Simulation summary

MnAs2F12, sheet by HSE06 -> calculated max. energy gap near EF 4.817 eV, calculated highest occupied to lowest unoccupied eigenvalue gap 4.817 eV, highest spin moment of any atom 4.467 μB
Ag1 Pt2 S4 (I41/amd), Br(S) center, 1 of 16 replaced by rev-vdW-DF2 -> electronic DOS in a window of about ±0.4 eV centered on the Fermi energy 0.427 states/eV per atom